{"compound": "MgCd3S3Se", "space_group": "Cm", "system": "neutral S vacancy (next to 4 Cd), 48-atom cell", "method": "AM05", "computed largest E_g near the Fermi energy [eV]": 1.656, "computed energy separation between the highest filled and lowest empty states [eV]": 1.656}
{"compound": "KTaN₂ (potassium tantalum nitride)", "space_group": "#122", "system": "(110) facet, 8.2 Å film", "method": "r2SCAN+rVV10", "E_vac − E_VBM [eV]": 3.66}
{"compound": "Y₅Sc₄In₄ intermetallic", "space_group": "#87", "method": "r2SCAN", "unit-cell edge length a [Å]": 12.25, "cell length c [Å]": 4.754, "ρ [g/cm³]": 5.044, "mean nearest-neighbour distance [Å]": 3.092, "shortest interatomic distance [Å]": 3.017}
{"compound": "IrSn intermetallic", "space_group": "#164", "system": "substitutional Co impurity at the Ir site (Co(Ir)), 1 in 18", "method": "GAM", "density of states within about 0.4 eV of the Fermi energy [states/eV per atom]": 0.464}